Computed values

Calculations on TiSiO₄ (titanium orthosilicate) [Cmmm, No. 65] (on the lattice of GeSiO4) with HSE yield a calculated min. direct gap of 2.782 eV. Calculations on TiTaW2Mo4 [R-3m] (+1% biaxial strain in the (0001) plane) with EAM (force field) yield a V/N of 16.4 Å3/atom.